Relaxed structures from a DFT study of Mg on Pt's site at the 1/2⟨110⟩ 60° dislocation in Pt (Fm-3m)

They can include metastable forms and reference structures, such as a clean host or a free molecule. Learned potentials proposed many of the starting structures, and made any amorphous part.

The defect in the dipole's cell (MgPt629), relaxed in PBEsol with the first 426 atoms held:
630
Lattice="42.2779 0 -0.6929 1.1936 27.1104 0.6847 0 0 8.3149" pbc="T T T"
Pt 24.826 0.915 -0.37
Pt 29.762 0.766 -0.285
Pt 19.886 1.14 -0.294
Pt 26.504 3.087 -0.287
Pt 14.929 1.365 -0.198
Pt 28.166 5.28 -0.194
Pt 23.306 5.441 -0.23
Pt 25.012 7.633 -0.173
Pt 31.406 2.979 -0.138
Pt 41.211 3.319 -0.053
Pt 33.006 5.25 -0.098
Pt 37.839 5.403 -0.083
Pt 29.799 7.508 -0.136
Pt 26.667 9.852 -0.117
Pt 28.278 12.093 -0.078
Pt 34.724 0.798 -0.013
Pt 39.685 1.034 0.012
Pt 36.293 3.096 -0.031
Pt 23.578 12.271 -0.046
Pt 25.168 14.496 0.01
Pt 20.491 14.74 0.061
Pt 26.767 16.726 0.053
Pt 22.11 16.962 0.119
Pt 6.497 8.136 0.16
Pt 23.827 19.183 0.162
Pt 19.104 19.406 0.208
Pt 25.807 21.382 0.175
Pt 20.867 21.591 0.25
Pt 27.601 23.53 0.167
Pt 29.29 25.69 0.233
Pt 22.611 23.738 0.27
Pt 24.325 25.874 0.278
Pt 19.376 26.111 0.375
Pt 3.902 3.552 0.641
Pt 0.425 5.613 0.55
Pt 2.385 1.282 0.67
Pt 5.384 5.79 0.67
Pt 7.409 1.505 0.841
Pt 27.291 0.828 1.023
Pt 22.359 1.022 1.047
Pt 17.409 1.259 1.143
Pt 24.053 3.176 1.091
Pt 12.444 1.446 1.191
Pt 28.954 3.017 1.151
Pt 19.124 3.394 1.151
Pt 9.064 3.68 1.159
Pt 30.59 5.237 1.244
Pt 25.738 5.352 1.16
Pt 20.866 5.542 1.173
Pt 15.929 5.752 1.247
Pt 27.405 7.556 1.227
Pt 22.625 7.728 1.214
Pt 32.248 0.738 1.261
Pt 33.849 3.011 1.324
Pt 14.135 3.605 1.255
Pt 35.419 5.313 1.308
Pt 40.266 5.507 1.277
Pt 10.762 5.854 1.346
Pt 32.19 7.507 1.269
Pt 17.899 7.949 1.26
Pt 13.284 8.148 1.343
Pt 29.034 9.793 1.27
Pt 24.306 9.941 1.27
Pt 19.616 10.17 1.302
Pt 25.925 12.167 1.324
Pt 37.2 0.908 1.405
Pt 42.171 1.156 1.377
Pt 38.747 3.204 1.353
Pt 8.763 8.133 1.436
Pt 14.958 10.408 1.369
Pt 21.236 12.392 1.36
Pt 16.558 12.638 1.411
Pt 27.513 14.403 1.367
Pt 22.828 14.614 1.423
Pt 7.009 26.345 1.436
Pt 10.299 10.499 1.458
Pt 11.866 12.784 1.473
Pt 18.149 14.861 1.467
Pt 13.451 15.044 1.499
Pt 8.742 15.061 1.545
Pt 24.44 16.837 1.476
Pt 19.773 17.083 1.526
Pt 15.062 17.283 1.539
Pt 10.327 17.362 1.539
Pt 26.149 19.072 1.509
Pt 7.154 19.589 1.536
Pt 8.726 21.892 1.52
Pt 5.439 24.047 1.453
Pt 5.625 10.413 1.583
Pt 7.17 12.741 1.56
Pt 21.477 19.298 1.577
Pt 16.719 19.502 1.596
Pt 11.931 19.631 1.558
Pt 23.322 21.483 1.603
Pt 13.566 21.857 1.617
Pt 25.098 23.625 1.606
Pt 10.327 24.161 1.561
Pt 26.805 25.769 1.621
Pt 4.186 8.041 1.68
Pt 18.426 21.693 1.653
Pt 20.14 23.853 1.695
Pt 15.229 24.049 1.711
Pt 21.849 25.993 1.715
Pt 11.971 26.372 1.709
Pt 16.908 26.219 1.792
Pt 2.878 5.714 1.933
Pt 1.406 3.435 2.005
Pt 4.893 1.414 2.082
Pt 6.46 3.672 2.175
Pt 24.826 0.915 2.402
Pt 29.762 0.766 2.487
Pt 19.886 1.14 2.478
Pt 9.943 1.492 2.474
Pt 26.504 3.087 2.484
Pt 21.594 3.28 2.498
Pt 23.306 5.441 2.541
Pt 14.929 1.365 2.573
Pt 31.406 2.979 2.634
Pt 16.637 3.508 2.587
Pt 28.166 5.28 2.577
Pt 18.411 5.65 2.59
Pt 8.079 5.824 2.644
Pt 29.799 7.508 2.636
Pt 25.012 7.633 2.599
Pt 20.252 7.835 2.617
Pt 36.293 3.096 2.741
Pt 41.211 3.319 2.719
Pt 11.615 3.668 2.662
Pt 33.006 5.25 2.674
Pt 37.839 5.403 2.688
Pt 13.394 5.828 2.683
Pt 15.576 8.061 2.684
Pt 26.667 9.852 2.654
Pt 21.955 10.049 2.667
Pt 17.285 10.295 2.717
Pt 28.278 12.093 2.694
Pt 23.578 12.271 2.726
Pt 34.724 0.798 2.759
Pt 39.685 1.034 2.783
Pt 11.017 8.177 2.773
Pt 12.629 10.482 2.798
Pt 18.898 12.518 2.77
Pt 14.214 12.732 2.826
Pt 25.168 14.496 2.782
Pt 20.491 14.74 2.833
Pt 26.767 16.726 2.824
Pt 4.534 26.236 2.789
Pt 6.497 8.136 2.932
Pt 7.97 10.47 2.898
Pt 9.519 12.784 2.899
Pt 15.803 14.967 2.87
Pt 11.096 15.078 2.904
Pt 22.11 16.962 2.891
Pt 17.423 17.193 2.923
Pt 7.96 17.331 2.938
Pt 12.695 17.344 2.923
Pt 23.827 19.183 2.934
Pt 9.541 19.634 2.925
Pt 25.807 21.382 2.947
Pt 6.312 21.83 2.886
Pt 11.142 21.902 2.95
Pt 27.601 23.53 2.939
Pt 7.883 24.131 2.87
Pt 9.486 26.403 2.935
Pt 19.104 19.406 2.98
Pt 14.325 19.58 2.967
Pt 20.867 21.591 3.021
Pt 15.994 21.783 3.035
Pt 22.611 23.738 3.042
Pt 12.779 24.121 3.044
Pt 29.29 25.69 3.004
Pt 24.325 25.874 3.05
Pt 17.681 23.958 3.103
Pt 19.376 26.111 3.147
Pt 14.443 26.308 3.173
Pt 0.425 5.613 3.322
Pt 2.385 1.282 3.441
Pt 3.902 3.552 3.412
Pt 5.385 5.79 3.442
Pt 7.409 1.505 3.613
Pt 27.291 0.828 3.794
Pt 22.359 1.022 3.818
Pt 17.409 1.259 3.915
Pt 28.954 3.017 3.923
Pt 24.053 3.176 3.863
Pt 19.124 3.394 3.923
Pt 9.064 3.68 3.931
Pt 25.738 5.352 3.931
Pt 20.866 5.543 3.944
Pt 32.248 0.738 4.032
Pt 12.444 1.446 3.963
Pt 14.135 3.605 4.027
Pt 30.59 5.237 4.016
Pt 40.266 5.507 4.048
Pt 15.929 5.752 4.018
Pt 32.19 7.507 4.04
Pt 27.405 7.556 3.998
Pt 22.625 7.728 3.986
Pt 17.9 7.949 4.032
Pt 29.034 9.793 4.042
Pt 24.306 9.941 4.042
Pt 42.171 1.156 4.149
Pt 33.849 3.011 4.096
Pt 38.747 3.204 4.125
Pt 35.419 5.313 4.079
Pt 10.763 5.854 4.118
Pt 13.284 8.148 4.114
Pt 19.616 10.17 4.074
Pt 14.958 10.408 4.14
Pt 25.925 12.167 4.095
Pt 21.236 12.392 4.132
Pt 27.513 14.403 4.139
Pt 37.2 0.908 4.177
Pt 8.763 8.133 4.208
Pt 10.299 10.499 4.23
Pt 16.558 12.638 4.183
Pt 11.866 12.784 4.245
Pt 22.828 14.614 4.195
Pt 18.149 14.861 4.239
Pt 24.44 16.837 4.247
Pt 5.439 24.047 4.225
Pt 7.009 26.345 4.208
Pt 7.17 12.741 4.331
Pt 13.451 15.044 4.271
Pt 8.742 15.061 4.316
Pt 19.773 17.083 4.298
Pt 15.062 17.283 4.311
Pt 10.327 17.362 4.311
Pt 26.149 19.072 4.281
Pt 21.477 19.298 4.349
Pt 7.153 19.589 4.308
Pt 11.931 19.631 4.33
Pt 8.726 21.892 4.292
Pt 10.327 24.161 4.332
Pt 5.625 10.413 4.355
Pt 16.719 19.502 4.367
Pt 23.322 21.483 4.375
Pt 18.426 21.693 4.425
Pt 13.566 21.857 4.389
Pt 25.097 23.625 4.377
Pt 26.805 25.769 4.392
Pt 4.186 8.041 4.452
Pt 20.14 23.853 4.467
Pt 15.229 24.049 4.482
Pt 21.849 25.992 4.487
Pt 11.971 26.372 4.48
Pt 16.908 26.219 4.564
Pt 2.878 5.714 4.705
Pt 1.406 3.435 4.777
Pt 4.894 1.414 4.854
Pt 6.46 3.672 4.947
Pt 24.826 0.915 5.174
Pt 19.886 1.14 5.25
Pt 9.943 1.492 5.246
Pt 29.762 0.766 5.259
Pt 14.929 1.365 5.345
Pt 26.504 3.087 5.256
Pt 21.594 3.28 5.27
Pt 28.166 5.28 5.349
Pt 23.306 5.441 5.313
Pt 31.406 2.979 5.406
Pt 16.638 3.508 5.359
Pt 11.615 3.668 5.433
Pt 33.006 5.25 5.445
Pt 18.412 5.65 5.362
Pt 8.079 5.824 5.416
Pt 29.799 7.508 5.408
Pt 25.012 7.633 5.37
Pt 20.252 7.835 5.389
Pt 26.667 9.852 5.426
Pt 21.955 10.049 5.439
Pt 34.724 0.798 5.53
Pt 36.293 3.096 5.513
Pt 41.211 3.319 5.491
Pt 37.839 5.403 5.46
Pt 13.394 5.828 5.455
Pt 15.576 8.061 5.456
Pt 11.017 8.177 5.545
Pt 17.285 10.295 5.489
Pt 28.278 12.093 5.466
Pt 23.578 12.271 5.498
Pt 18.898 12.518 5.542
Pt 39.685 1.034 5.555
Pt 12.629 10.482 5.569
Pt 14.214 12.732 5.597
Pt 25.168 14.495 5.554
Pt 20.491 14.74 5.604
Pt 15.803 14.967 5.641
Pt 26.767 16.726 5.596
Pt 7.883 24.131 5.642
Pt 4.534 26.236 5.56
Pt 6.497 8.136 5.703
Pt 7.97 10.47 5.67
Pt 9.519 12.784 5.67
Pt 11.096 15.078 5.675
Pt 22.11 16.962 5.663
Pt 17.423 17.193 5.695
Pt 7.96 17.331 5.71
Pt 12.695 17.344 5.695
Pt 23.827 19.183 5.705
Pt 9.541 19.634 5.697
Pt 14.325 19.58 5.739
Pt 25.806 21.382 5.718
Pt 6.312 21.83 5.658
Pt 11.142 21.902 5.722
Pt 27.6 23.529 5.711
Pt 9.486 26.403 5.706
Pt 19.104 19.406 5.751
Pt 20.867 21.591 5.793
Pt 15.994 21.783 5.807
Pt 22.61 23.738 5.813
Pt 12.779 24.121 5.815
Pt 29.29 25.69 5.776
Pt 24.325 25.874 5.822
Pt 17.68 23.958 5.875
Pt 19.376 26.111 5.919
Pt 14.443 26.308 5.944
Pt 0.425 5.613 6.093
Pt 2.385 1.282 6.213
Pt 3.902 3.552 6.184
Pt 5.385 5.79 6.213
Pt 7.409 1.505 6.384
Pt 27.291 0.828 6.566
Pt 22.359 1.022 6.59
Pt 24.053 3.176 6.634
Pt 17.409 1.259 6.687
Pt 12.444 1.446 6.735
Pt 28.954 3.017 6.695
Pt 19.124 3.394 6.695
Pt 9.064 3.68 6.702
Pt 25.738 5.352 6.703
Pt 20.866 5.543 6.716
Pt 32.248 0.738 6.804
Pt 14.135 3.605 6.798
Pt 30.59 5.237 6.788
Pt 40.266 5.507 6.82
Pt 15.929 5.752 6.79
Pt 32.19 7.507 6.812
Pt 27.405 7.556 6.77
Pt 22.625 7.728 6.758
Pt 17.9 7.949 6.803
Pt 29.034 9.793 6.814
Pt 24.306 9.941 6.814
Pt 19.616 10.17 6.846
Pt 37.2 0.908 6.948
Pt 42.171 1.156 6.921
Pt 33.849 3.011 6.867
Pt 38.747 3.204 6.897
Pt 35.419 5.313 6.851
Pt 10.762 5.854 6.889
Pt 13.284 8.148 6.886
Pt 14.958 10.408 6.912
Pt 25.925 12.167 6.867
Pt 21.236 12.392 6.904
Pt 27.513 14.403 6.911
Pt 8.763 8.133 6.98
Pt 10.299 10.499 7.002
Pt 16.558 12.638 6.954
Pt 11.866 12.784 7.017
Pt 22.828 14.614 6.966
Pt 18.149 14.861 7.011
Pt 13.451 15.044 7.042
Pt 24.44 16.837 7.019
Pt 5.439 24.047 6.996
Pt 7.009 26.345 6.979
Pt 5.625 10.413 7.126
Pt 7.17 12.741 7.103
Pt 8.742 15.061 7.088
Pt 19.773 17.083 7.07
Pt 15.062 17.283 7.083
Pt 10.327 17.362 7.083
Pt 26.149 19.072 7.053
Pt 21.477 19.298 7.12
Pt 16.719 19.502 7.139
Pt 7.153 19.589 7.08
Pt 11.931 19.631 7.101
Pt 23.322 21.483 7.147
Pt 8.726 21.892 7.063
Pt 25.097 23.625 7.149
Pt 10.327 24.161 7.104
Pt 4.186 8.041 7.224
Pt 18.426 21.693 7.196
Pt 13.566 21.857 7.16
Pt 20.14 23.853 7.239
Pt 26.805 25.769 7.164
Pt 15.229 24.049 7.254
Pt 21.849 25.992 7.259
Pt 16.908 26.219 7.336
Pt 11.971 26.372 7.252
Pt 1.406 3.435 7.549
Pt 2.878 5.714 7.477
Pt 4.893 1.414 7.625
Pt 6.46 3.672 7.718
Pt 9.943 1.492 8.018
Pt 21.594 3.28 8.042
Pt 16.637 3.508 8.131
Pt 18.411 5.65 8.134
Pt 11.615 3.668 8.205
Pt 8.079 5.824 8.187
Pt 13.393 5.828 8.227
Pt 20.252 7.835 8.16
Pt 15.576 8.061 8.227
Pt 21.955 10.049 8.211
Pt 11.017 8.177 8.317
Pt 17.285 10.295 8.261
Pt 12.629 10.482 8.341
Pt 18.898 12.518 8.314
Pt 4.533 26.236 8.332
Pt 7.97 10.47 8.442
Pt 14.214 12.732 8.369
Pt 9.519 12.784 8.442
Pt 15.803 14.967 8.413
Pt 11.096 15.078 8.447
Pt 6.312 21.83 8.429
Pt 7.883 24.131 8.414
Pt 17.423 17.193 8.467
Pt 7.96 17.331 8.482
Pt 12.695 17.344 8.467
Pt 9.541 19.634 8.468
Pt 14.325 19.58 8.511
Pt 11.142 21.902 8.493
Pt 9.485 26.403 8.478
Pt 15.994 21.783 8.578
Pt 17.68 23.958 8.647
Pt 12.779 24.121 8.587
Pt 14.443 26.308 8.716
Pt 40.859 10.074 -0.261
Pt 42.396 12.443 -0.336
Pt 39.26 14.605 -0.255
Pt 39.348 7.728 -0.168
Pt 36.135 9.884 -0.159
Pt 37.699 12.241 -0.21
Pt 34.578 7.553 -0.115
Pt 31.402 9.778 -0.118
Pt 32.988 12.081 -0.123
Pt 29.862 14.354 -0.051
Pt 34.565 14.407 -0.138
Pt 31.424 16.641 -0.032
Pt 32.968 19.004 -0.016
Pt 28.442 18.989 0.08
Pt 30.986 21.286 0.076
Pt 3.283 10.302 0.277
Pt 32.676 23.461 0.27
Pt 1.832 7.935 0.398
Pt 34.327 25.637 0.584
Pt 36.364 21.341 0.759
Pt 37.837 23.586 0.784
Pt 42.807 23.831 0.779
Pt 39.348 25.862 0.752
Pt 41.318 21.545 0.868
Pt 39.892 19.195 1.035
Pt 40.05 12.346 1.115
Pt 41.606 14.706 1.06
Mg 38.435 16.854 1.136
Pt 41.733 7.83 1.163
Pt 38.498 9.983 1.182
Pt 35.338 12.132 1.226
Pt 36.922 14.505 1.188
Pt 36.963 7.635 1.253
Pt 33.767 9.806 1.256
Pt 30.633 12.062 1.289
Pt 32.214 14.358 1.294
Pt 33.762 16.673 1.294
Pt 35.239 19.001 1.26
Pt 29.095 16.656 1.397
Pt 30.71 18.965 1.42
Pt 2.049 26.11 1.41
Pt 28.347 21.31 1.51
Pt 3.89 21.739 1.504
Pt 30.123 23.471 1.534
Pt 4.032 14.918 1.63
Pt 5.596 17.263 1.579
Pt 2.374 19.414 1.591
Pt 33.666 21.314 1.555
Pt 0.937 10.185 1.743
Pt 2.465 12.558 1.679
Pt 0.859 17.066 1.684
Pt 31.791 25.649 1.723
Pt 35.277 23.472 2.018
Pt 36.842 25.729 2.113
Pt 41.839 25.988 2.123
Pt 40.325 23.708 2.188
Pt 42.267 19.307 2.342
Pt 38.853 21.42 2.268
Pt 42.396 12.443 2.438
Pt 40.775 16.957 2.438
Pt 40.86 10.074 2.506
Pt 39.262 14.607 2.502
Pt 37.549 19.093 2.519
Pt 39.348 7.729 2.602
Pt 36.136 9.885 2.613
Pt 32.989 12.082 2.649
Pt 37.701 12.246 2.557
Pt 34.565 14.408 2.63
Pt 36.107 16.734 2.598
Pt 34.578 7.553 2.658
Pt 31.402 9.778 2.655
Pt 29.862 14.354 2.719
Pt 31.424 16.641 2.733
Pt 32.968 19.004 2.756
Pt 30.981 21.286 2.848
Pt 2.987 23.939 2.841
Pt 28.442 18.989 2.851
Pt 4.766 19.513 2.937
Pt 1.463 21.635 2.916
Pt 3.283 10.302 3.048
Pt 4.816 12.664 3.001
Pt 6.387 15.004 2.967
Pt 3.232 17.174 3.006
Pt 32.673 23.463 3.038
Pt 1.679 14.815 3.077
Pt 1.833 7.935 3.169
Pt 34.324 25.64 3.354
Pt 36.318 21.368 3.532
Pt 39.346 25.86 3.524
Pt 41.301 21.526 3.643
Pt 37.829 23.588 3.557
Pt 42.796 23.822 3.552
Pt 41.604 14.705 3.831
Pt 39.895 19.2 3.799
Pt 41.734 7.826 3.933
Pt 40.054 12.314 3.894
Pt 38.445 16.841 3.877
Pt 36.963 7.634 4.025
Pt 33.771 9.813 4.026
Pt 38.498 9.973 3.953
Pt 35.346 12.146 3.995
Pt 36.916 14.492 3.955
Pt 35.238 18.998 4.031
Pt 30.634 12.061 4.061
Pt 32.208 14.356 4.065
Pt 33.739 16.672 4.076
Pt 29.094 16.655 4.168
Pt 30.71 18.963 4.191
Pt 2.047 26.11 4.182
Pt 5.597 17.264 4.35
Pt 28.344 21.308 4.282
Pt 33.644 21.317 4.327
Pt 3.89 21.74 4.276
Pt 30.12 23.47 4.305
Pt 4.033 14.918 4.401
Pt 2.38 19.417 4.361
Pt 0.936 10.182 4.514
Pt 2.466 12.556 4.451
Pt 0.885 17.067 4.463
Pt 31.79 25.648 4.495
Pt 35.265 23.482 4.797
Pt 36.841 25.731 4.885
Pt 41.837 25.986 4.894
Pt 38.842 21.42 5.038
Pt 40.32 23.703 4.959
Pt 42.272 19.306 5.113
Pt 42.399 12.439 5.208
Pt 40.78 16.957 5.222
Pt 40.863 10.056 5.281
Pt 37.7 12.231 5.331
Pt 39.259 14.595 5.281
Pt 37.548 19.083 5.288
Pt 34.577 7.555 5.428
Pt 39.347 7.722 5.375
Pt 31.404 9.778 5.426
Pt 36.135 9.885 5.384
Pt 32.989 12.082 5.42
Pt 34.557 14.406 5.404
Pt 36.108 16.724 5.374
Pt 29.859 14.35 5.491
Pt 31.411 16.641 5.508
Pt 32.966 19.01 5.529
Pt 28.442 18.988 5.623
Pt 30.977 21.285 5.62
Pt 2.983 23.938 5.611
Pt 6.388 15.004 5.739
Pt 4.769 19.515 5.71
Pt 1.46 21.633 5.687
Pt 3.283 10.301 5.82
Pt 4.817 12.664 5.772
Pt 1.68 14.81 5.847
Pt 3.245 17.174 5.78
Pt 32.669 23.462 5.813
Pt 1.832 7.934 5.941
Pt 34.325 25.638 6.129
Pt 36.341 21.348 6.295
Pt 37.829 23.586 6.327
Pt 42.796 23.821 6.323
Pt 39.346 25.86 6.295
Pt 41.302 21.524 6.414
Pt 40.054 12.316 6.65
Pt 41.604 14.705 6.605
Pt 39.893 19.195 6.578
Pt 41.734 7.826 6.707
Pt 38.498 9.972 6.726
Pt 36.914 14.487 6.735
Pt 38.436 16.838 6.717
Pt 36.963 7.634 6.797
Pt 33.77 9.812 6.799
Pt 30.634 12.06 6.833
Pt 35.345 12.145 6.769
Pt 32.207 14.355 6.838
Pt 33.736 16.67 6.828
Pt 35.237 18.993 6.803
Pt 29.094 16.655 6.941
Pt 30.709 18.964 6.965
Pt 3.889 21.739 7.048
Pt 2.047 26.109 6.953
Pt 5.596 17.264 7.122
Pt 2.38 19.415 7.134
Pt 28.346 21.308 7.054
Pt 33.66 21.315 7.099
Pt 30.121 23.47 7.078
Pt 2.467 12.556 7.222
Pt 4.033 14.918 7.174
Pt 0.882 17.068 7.218
Pt 0.937 10.182 7.287
Pt 31.791 25.648 7.267
Pt 35.278 23.468 7.568
Pt 40.324 23.707 7.729
Pt 36.842 25.728 7.657
Pt 41.838 25.988 7.665
Pt 38.86 21.414 7.813
Pt 42.265 19.305 7.887
Pt 40.779 16.957 8
Pt 37.546 19.085 8.06
Pt 36.108 16.73 8.156
Pt 2.987 23.939 8.381
Pt 4.817 12.663 8.544
Pt 6.387 15.004 8.51
Pt 4.766 19.512 8.482
Pt 1.463 21.633 8.458
Pt 1.678 14.816 8.618
Pt 3.232 17.173 8.554
